DFT-HSE06 gives CsHfNaO₃ in I4mm a calculated band gap of 5.09 eV.
DFT-HSE06 predicts that RhSbTe in P2₁3 has a calculated band gap of 0.75 eV.
DFT-HSE06 gives CuSb₂Te₄Tl in R3m a calculated band gap of 0.72 eV.
DFT-PBEsol predicts that Hf₂NiP in Amm2 has a calculated band gap of 0.00 eV.
DFT-r2SCAN gives LaSi₂Th in Cmcm a calculated band gap of 0.00 eV.
DFT-HSE06 predicts that GeLiSbTe₃ in Cm has a calculated band gap of 0.20 eV.
DD-r2SCANH with spin-orbit coupling predicts that Mg₂Sb₂Sr in P3̄m1 has a calculated band gap of 1.61 eV.
HSE06 with spin-orbit coupling gives K2PtAs2 in Cmcm a calculated band gap of 0.97 eV.
DFT-HSE06 predicts that potassium Kurrol's salt (KPO₃) has a calculated band gap of 7.02 eV.
DFT-HSE06 predicts that CsTaB2O6 in Cm has a calculated band gap of 4.91 eV.
DFT-HSE06 predicts that Cl₆I₂TaTl in P1̄ has a calculated band gap of 2.15 eV.
DD-r2SCANH with spin-orbit coupling gives TlBa2TaO6 in R-3 a calculated band gap of 4.41 eV.
DFT-HSE06 gives AlAs₂K₃O₆ in P3̄m1 a calculated band gap of 4.46 eV.
DFT-r2SCAN predicts that AlLiPt₂ in I4/mmm has a calculated band gap of 0.00 eV.
r2SCAN+D4 gives Au₂Cl₇Y in P1 (without spin polarization) a calculated band gap of 0.97 eV.
DFT-HSE06 gives rubidium lead fluoride in R3c a calculated band gap of 5.20 eV.